Calculated properties

Calculations on Pd substituting for Cu in chalcopyrite CuBSe$_{2}$ (25% Pd) with DFT-PBEsol (remark: doubtful) yield a net spin magnetization integrated over the cell of 0.261 Bohr magnetons and a largest single-site spin moment (m$_{max}$) of 0.087 Bohr magnetons.
Calculations on Mn substituting for Mg (next to 4 In and 8 Mg) in ordered Mg$_{3}$In$_{0.5}$Al$_{0.5}$ (P4/mmm, no. 123) (1 in 24) with r2SCAN+rVV10 yield a density of electronic states g(E) within roughly 0.4 eV on either side of the Fermi level of 0.401 states/eV per atom, a spin polarisation near the Fermi level of -3.91 % and a largest single-site spin moment (m$_{max}$) of 4.215 Bohr magnetons.
Calculations on CsTe$_{2}$O$_{6}$ (Fd-3m, no. 227) with r2SCAN+SOC yield a density of electronic states g(E) within roughly 0.4 eV on either side of the Fermi level of 0.056 states/eV per atom.
Calculations on a neutral Cu interstitial in InGa5N5As (Cm) (36-atom cell, from the pure elements) with r2SCAN+D3(BJ)-ATM yield a defect formation enthalpy ΔH$_{f}$ of 2.69 eV.
Calculations on the (010) surface of Rh3GeBi2 (Cmc21) (10.1 Å film) with DFT-PBEsol yield a calculated energy gap of 0.00 eV.
Calculations on Nb substituting for Co in L12-ordered CoPt$_{3}$ (11.1% Nb) with DFT-PBEsol yield an a-axis lattice constant of 3.846 Å, an avg. dopant–NN distance (12 neighbors) of 2.735 Å and an atomic volume change ΔΩ/Ω$_{0}$ of 1.177 %.
With DFT-HSE06, we obtain for the (11-20) surface of Hf2GaN (R3m) (9.5 Å film) a calculated energy gap of 0.00 eV.
With TM, we obtain for YIr2 (P63/mmc) a density of electronic states g(E) within roughly 0.4 eV on either side of the Fermi level of 0.609 states/eV per atom.